DFT results

We ran PBEsol on r²SCAN+rVV10 geometries on a free-standing (001) film of 6 cation layers cut from antipolar orthorhombic (Pbca) ZrO2 (indexed on a 10.1 × 5.3 × 5.1 Å cell, bare, doped with 1 Al for Zr and 1 interstitial H per 53 Å² cell, dopants in the second cation layer) (remark: the same calculation in r2SCAN+rVV10 missed its lab check; includes a lasting rearrangement of the host; includes a lasting rearrangement of the host with the dopants in the middle; includes a rearrangement of a face with the dopants in the middle) and found that its E(Al in the given layer) − E(Al at the film center) is -1.050 eV per Al.